RPBE//rev-vdW-DF2 predicts that SiH₃CH₃ adsorbed on the Si-terminated Mo₃Si(110) surface pre-covered by 5.9 I nm⁻² (surface cell area 1.35 nm²) (remark: a rough estimate, and no saddle; the path's top lies elsewhere) has an energy to press the molecule through the layer, relative to the gas of 2.36 eV.

r²SCAN on r²SCAN+rVV10 geometries predicts that a surface Ga atom (bonded to 4 O; 1.8 Å below the adsorbate-free surface's top heavy atom) beside reacted Si2Cl6 (split into Cl4Si2 (on O) and 2 × Cl (on Ga)) on beta-Ga₂O₃ (010) (clean surface) (coverage 0.73 × 10¹⁴ cm⁻²) (remark: the surface is metastable, as it has a lower form; other products may be lower) has a Bader charge of Ga (ground state) of 1.92 e and a Bader charge of Ga (with the core hole, counting its charge) of 2.26 e.

LAK on r²SCAN geometries predicts that orthorhombic Pmc2₁ MgZnO₂ with Ce at 1.3×10²¹ cm⁻³ on 6.25% of Zn sites (non-SOC calculation, ordered alloy host at its undoped r2SCAN lattice constants, periodic neutral impurity array) (remark: not checked against measurements) has a Fermi level above the conduction band edge (undoped host with as many electrons in jellium) of 1.086 eV.

r²SCAN ΔSCF on r²SCAN+rVV10 geometries predicts that a Si atom (in C4H13N2Si; bonded to H and 2 N, and to O of the surface) of the adsorbed product of the step O-H* + SiH(NMe2)3 → O-SiH(NMe2)2* + HNMe2 on surface-hydroxylated (0001) α-Al₂O₃ (areal density of bridging OH = 15.3 nm⁻²) (coverage 0.73 × 10¹⁴ cm⁻²) (remark: not checked against measurements; the product may have lower forms) has an initial-state part of the Si 2p3/2 shift (relative to Si bonded to H and 3 N in gaseous SiH(NMe2)3) of 0.30 eV.